DFT results

r2SCAN run on TiCo2Al5 (I4/mmm) finished: K0 = 141 GPa
SevenNet-l3i5 (machine-learned potential) run on Ge4 Lu1 Ti1 Zr4 (P4/m) finished: elastic stiffness coefficient c44 = 52.86 GPa, ν_VRH = 0.329, vL (polycrystal) = 4.997 km/s, transverse acoustic velocity vT in polycrystalline form = 2.525 km/s, θD from elastic constants = 312.0 K